compound, system, method, remark, result
w-AlN, "zirconium–germanium defect pair (Zr_Al–Ge_Al), in its lowest form at each charge", hybrid DFT (HSE06), the pair may not be bound; its two charges lie on unlike sites or axes; not checked against measurements, transition level above valence band (+2/0) 3.89 eV; pressure coefficient of the transition level's height above the valence band (+2/0) 17 meV/GPa; pressure coefficient of the transition level's depth below the conduction band (+2/0) 26 meV/GPa
cubic diamond (C), "substitutional oxygen impurity (O_C), net spin 0 μB at charge +2 and 1 μB at charge +1", DD-r2SCAN, -, transition level above valence band (+2/+1) 0.35 eV; transition level below conduction band (+2/+1) 5.23 eV